compound  method  remark  result
Ta(110) on TiO2(101) (anatase structure)  r2SCAN+rVV10  this method failed a lab check: a work of adhesion's change between two substrates  work of separation 2.22 J/m²; work of adhesion (at most twice the metal's surface energy) 2.22 J/m²; contact angle 103 degrees
TiN (100) (Fm-3m) on a LaRh (010) (Cmcm) substrate  r2SCAN+rVV10  -  work of separation 1.08 J/m²; shortest distance across 2.64 Å; contact potential -0.00528 eV
Cu (110) (Fm-3m) on a ZnSnF₆ (01-12) (R-3) substrate  r2SCAN+rVV10  this method failed a lab check: work of separation  work of separation 0.498 J/m²
Li₂S (111) (Fm-3m) on a GaAs (111)B (F-43m) substrate, fit 2  r2SCAN+rVV10  -  work of separation 0.788 J/m²; shortest distance across 2.25 Å; interface dipole -1.47 eV
P63/mmc Mg(0001) on Pm-3n W(100), fit 2  r2SCAN+rVV10  -  work of separation 2.98 J/m²; shortest distance across 2.75 Å; contact potential -1.29 eV
HfSiS (001) (P4/nmm) on a MgS (100) (Fm-3m) substrate  r2SCAN+rVV10  this method failed a lab check: work of separation  work of separation 0.307 J/m²
BiOBr (001) (P4/nmm) on a MgSe (100) (Fm-3m) substrate  r2SCAN+rVV10  -  work of separation 0.421 J/m²; shortest distance across 2.95 Å; interface dipole -0.550 eV
Fm-3m Au(110) on F-43m ZnSe(110)  r2SCAN+rVV10  this method failed a lab check: work of separation  work of separation 0.877 J/m²